| formula | symmetry | case | method | remark | result |
|---|---|---|---|---|---|
| NbSi2 | P6222 | randomly placed Nb vacancies, 12.2 per 100 lattice sites, or 37% of the Nb sites | LDA on PBEsol geometries | - | electronic density of states at the Fermi energy, N(E_F) 0.37 states/(eV atom) |
| gaseous ICN | - | name: cyanogen iodide | ωB97X-D3(BJ) | - | ω_harm (mode 1 of 4, numbered by increasing wavenumber) 333 cm^-1; ω_harm (mode 2 of 4, numbered by increasing wavenumber) 333 cm^-1; ω_harm (mode 3 of 4, numbered by increasing wavenumber) 521 cm^-1; ω_harm (mode 4 of 4, numbered by increasing wavenumber) 2347 cm^-1 |
| t-HfO2 (space group P42/nmc) co-doped with 12.5% Y and 6.25% Ti on cation sites plus 3.12% compensating V_O per O site | - | fully relaxed, single Hf26Y4Ti2O62 SQS | DFT-HSE06 | the same calculation in r2SCAN+rVV10 missed its lab check; the tetragonal cell is distorted, and is tetragonal only on average | ε_r^S (static, mean) 28.7; lowest principal low-frequency permittivity at constant strain, electronic plus ionic 25.2; middle principal static relative permittivity at fixed strain 28.3; maximum principal value of the clamped static dielectric tensor (constant strain) 32.6 |
| amorphous SiO2 with 4.1 OH per 100 Å² of surface | - | reaction O-H* + Ru(acac)2(CO)2 → O-Ru(acac)(CO)2* + Hacac (Ru(acac)2(CO)2 = bis(acetylacetonato)dicarbonylruthenium) at a full inhibitor layer of acetic acid (bound by AcOH + OH* → C2H3O2* + H2O; 3.4 per nm²), less one molecule per cell,, slab cell with a surface area of 1.45 nm² | ωB97M-V//r²SCAN+rVV10 | not checked against measurements; one patch of a glass that a learned potential made; the slab has a lower form | transition-state level, with the zero of energy at the separated reactants 0.25 eV; activation barrier relative to the adsorbed state 1.31 eV; shift of the transition-state energy by the inhibitor, inhibited less uninhibited surface, each at its best site 0.47 eV; reaction energy from the separated reactants to the adsorbed products -0.60 eV; ΔE, separated reactants → separated products 0.67 eV |